DFT results

## nitrogen substituting for oxygen in amorphous indium gallium zinc oxide (In:Ga:Zn = 2:1:3), mean over sites
DD-PBE0 results
remark: a learned potential made the glass; not checked against measurements, and a related check on crystals missed; the sites that gave a value needn't be typical
O vacancy filling energy relative to ½N₂ (q = 0 empty, q = -1 filled, EF at the CBM, negative if exothermic): 0.48 eV
O vacancy filling energy relative to ½N₂ (q = +2 empty, q = -1 filled, EF at the CBM, negative if exothermic): 0.06 eV

## substitutional F on the O site in amorphous In-Ga-O (In:Ga = 1:2), at an O site originally bonded to Ga at 1.94 Å, Ga at 1.97 Å, In at 2.19 Å
HISS results
remark: a learned potential made the glass; not checked against measurements; one site in one model
O vacancy filling energy relative to ½F₂ (q = 0 empty, q = +1 filled, EF at the CBM, negative if exothermic): -4.96 eV
O vacancy filling energy relative to ½F₂ (q = +2 empty, q = +1 filled, EF at the CBM, negative if exothermic): -5.10 eV

## substitutional F on the O site in amorphous Ga-Zn-O (Ga:Zn = 1:5), at an O site originally bonded to Zn at 1.96 Å, Zn at 2.00 Å, Zn at 2.02 Å, Zn at 2.03 Å
DD-PBE0 results
remark: a learned potential made the glass; not checked against measurements; one site in one model
O vacancy filling energy relative to ½F₂ (q = 0 empty, q = +1 filled, EF at the CBM, negative if exothermic): -3.49 eV
O vacancy filling energy relative to ½F₂ (q = +2 empty, q = +1 filled, EF at the CBM, negative if exothermic): -5.59 eV

## Cl_O in low-density a-InGaZnO₄ (4.75 g/cm³), at an O site originally bonded to Ga at 1.80 Å, Zn at 1.91 Å, Zn at 2.10 Å
DD-PBE0 results
remark: a learned potential made the glass; not checked against measurements; one site in one model
O vacancy filling energy relative to ½Cl₂ (q = 0 empty, q = +1 filled, EF at the CBM, negative if exothermic): -1.54 eV
O vacancy filling energy relative to ½Cl₂ (q = +2 empty, q = +1 filled, EF at the CBM, negative if exothermic): -4.85 eV

## fluorine substituting for oxygen in amorphous indium gallium zinc oxide (In:Ga:Zn = 1:3:2), at an O site originally bonded to Ga at 1.82 Å, Ga at 1.83 Å, Zn at 1.99 Å
HSE06 (relaxed in HSE06) results
remark: a learned potential made the glass; not checked against measurements; one site in one model
O vacancy filling energy relative to ½F₂ (q = 0 empty, q = +1 filled, EF at the CBM, negative if exothermic): -3.52 eV
O vacancy filling energy relative to ½F₂ (q = +2 empty, q = +1 filled, EF at the CBM, negative if exothermic): -5.45 eV

## fluorine substituting for oxygen in amorphous indium gallium zinc oxide (In:Ga:Zn = 2:1:2), at an O site originally bonded to Ga at 1.80 Å, Zn at 1.96 Å, In at 2.10 Å
HISS results
remark: a learned potential made the glass; not checked against measurements; one site in one model
O vacancy filling energy relative to ½F₂ (q = 0 empty, q = +1 filled, EF at the CBM, negative if exothermic): -3.82 eV
O vacancy filling energy relative to ½F₂ (q = +2 empty, q = +1 filled, EF at the CBM, negative if exothermic): -5.18 eV

## nitrogen substituting for oxygen in amorphous indium gallium zinc oxide (In:Ga:Zn = 1:1:4), at an O site originally bonded to Zn at 1.99 Å, Zn at 2.03 Å, Zn at 2.04 Å, Zn at 2.09 Å
DFT-HSE06 results
remark: a learned potential made the glass; not checked against measurements, and a related check on crystals missed; one site in one model
O vacancy filling energy relative to ½N₂ (q = 0 empty, q = -1 filled, EF at the CBM, negative if exothermic): -0.25 eV
O vacancy filling energy relative to ½N₂ (q = +2 empty, q = -1 filled, EF at the CBM, negative if exothermic): -0.53 eV

## substitutional F on the O site in amorphous In-Ga-O (In:Ga = 1:5), mean over 7 sites with 3 Ga around the replaced O
DFT-HSE06 results
remark: a learned potential made the glass; not checked against measurements
O vacancy filling energy relative to ½F₂ (q = 0 empty, q = +1 filled, EF at the CBM, negative if exothermic): -3.98 eV
O vacancy filling energy relative to ½F₂ (q = +2 empty, q = +1 filled, EF at the CBM, negative if exothermic): -4.69 eV